First-principles data

| formula | case | theory | remark | result |
|---|---|---|---|---|
| gas-phase reaction Ti(vinyl)Cl3 → TiHCl3 + C2H2 | - | ωB97M-V//PBE0-D3(BJ) | not checked against measurements | ΔH_298K for the reaction 186.4 kJ mol⁻¹; ΔGr at 298 K and 1 bar 147 kJ mol⁻¹; ΔGr at 500 K and 1 bar 118 kJ mol⁻¹; ΔGr at 700 K and 1 bar 89 kJ mol⁻¹ |
| NH2-terminated α-cristobalite SiO2(101) (4.9 NH2/nm²) | band of the N-H stretch of weakly hydrogen-bonded NH2 bonded to Hf and Si (one mode per cell) at the reacting site after the step N-H* + Hf(NEtMe)4 → N-Hf(NEtMe)3* + HNEtMe, A_cell = 1.6 nm² | rev-vdW-DF2 | one of several forms of this termination; the product may have lower forms | average length of the stretching bonds 1.040 Å |
| gas-phase dissociative ionization e⁻ + GeH3(OSiMe3) → GeH3 + OSiMe3⁺ (rearranged) + 2 e⁻ | - | r2SCAN-D4//ωB97X-D3(BJ) | not checked against measurements | thermochemical threshold at 0 K 10.31 eV |
| a-Al2O3 (7.2 OH/nm²) | reaction MoCl5 → MoCl4* + Cl* at a full inhibitor layer of phenol (bound by phenol + OH* → C6H5O* + H2O; 3.6 per nm²), less one molecule per cell,, slab cell with a surface area of 1.11 nm² | rev-vdW-DF2//r2SCAN+rVV10 | not checked against measurements; one patch of a glass that a learned potential made; the slab has a lower form | E(adsorbed products) − E(separated reactants) -0.23 eV |
| unsupported (110) nanosheet of 10 cation layers taken from cubic rock-salt MgO (Fm-3m) | 2×2 cell, with 1 × (O replaced by 2 Cl) on each face per 50 Å² cell | LDA on r2SCAN+rVV10 geometries | not checked against measurements | surface formation energy (mean of both faces, relative to the crystal and free HCl and H2O at 0 K) 1.56 J/m2; energy relative to the bulk rock salt (Fm-3m) phase and free HCl and H2O at 0 K 241.1 meV per cation; formation energy of the Cl-substituted slab from the clean slab and HCl with loss of H2O, per O replaced by 2 Cl (negative if favourable) -3.071 eV; magnitude of the vacuum-level step across the film 0.01 eV |
| scandium and fluorine co-doped monoclinic ZrO2 (P21/c) with cation-site and anion-site dopant fractions of 3.12% and 1.56% respectively | zero stress, one Zr31ScO63F special quasirandom structure (SQS) | DFT-PBEsol | not checked against measurements | mean electronic dielectric constant 5.26 |
| scission of C2H6* into C2H5* and H* on the (011) face of PtSi terminated by Si (axes b < a < c) | - | harmonic transition-state theory on RPBE//rev-vdW-DF2 | - | base-10 logarithm of the per-site reverse rate constant in s⁻¹ at 300 °C and unit coverages -6.6; log10 γ at 300 °C, γ = reaction probability per gas-surface collision -15.3 |
| hydroxylated (-111) face of monoclinic-phase HfO2 bearing 2.3 terminal and 2.3 bridging OH groups per square nanometer | N atom (bonded to 2 C and Si, and to Hf of the surface) of intact adsorbed trimethyl(pyrrolidino)silane, adsorbate coverage of 0.76 per nm² | HSE06 ΔSCF on r2SCAN+rVV10 geometries | its lab check passed, but had no case like this | N 1s BE (vs. E_vac of the adsorbate-free surface, one-point calibration to experiment) 404.02 eV |
| amorphous-phase Si4O5N2 | one H2 molecule, lowest-energy solute site in one amorphous cell, centred 2.89 Å from the nearest atom of the solute-free host, minimum solute–host separation r(H–O) = 2.73 Å | r2SCAN+rVV10 | not checked against measurements; a learned potential made the glass | E(host + dissolved gas) − E(host) − E(free gas) -0.15 eV; ZPE correction to E_sol 0.07 eV |
| amorphous mixed oxide of indium, gallium and zinc in the atomic proportions 2:2:1 | Ga atom (neighbours O at 1.87, 1.88, 1.88 and 1.88 Å; H at 1.92 Å; nearest metal Zn at 3.02 Å; 1.92 Å from the defect) at interstitial H (charge 0; as H on metal; nearest metals Zn at 1.7 Å, Ga at 1.9 Å, In at 2.9 Å, Ga at 3.1 Å and In at 3.1 Å) | DFT (r2SCAN) | a learned potential made the glass; the structure isn't a minimum in HSE06; this method's Ga and In couplings were 30 to 70% too small in two measured radicals; the isotropic part lacks core polarization; this form is never the stable one in HSE06 | isotropic hyperfine parameter for ⁶⁹Ga -90.0 MHz; principal hyperfine parameter Aii(⁶⁹Ga), smallest by absolute value -78.0 MHz; intermediate-magnitude principal value of the ⁶⁹Ga hyperfine tensor -95.0 MHz; largest-magnitude principal value of the ⁶⁹Ga hyperfine tensor -98.0 MHz |
| SiH2I2/a-InGaZnO4, clean amorphous surface | coverage 0.86 per nm², reacted: split into SiH2I (on O) and I (on Zn), 1 I-Si bond opened | RPBE-D3//r2SCAN+rVV10 | not checked against measurements; one small patch, and a learned potential made the glass; other products may be lower | reactive chemisorption energy, gas-phase reference (negative = exothermic) -2.79 eV |
| bare Cu2O(111) surface | ordered monolayer of the carboxylic acid C7H5F9O2 (R-COOH → RCOO* + H*, R = 1H,1H,2H,2H-perfluorohexyl, H* on a surface anion), surface density 1.61 molecules per nm², 1 in each cell | rev-vdW-DF2 | a non-stoichiometric surface may be more stable; includes a rearrangement of the surface | number of tail bonds in the gauche conformation 0 per cell; average number of bonds anchoring the adsorbate to the surface 1 per molecule; O(molecule)–Cu(surface) bond length 1.85 Å |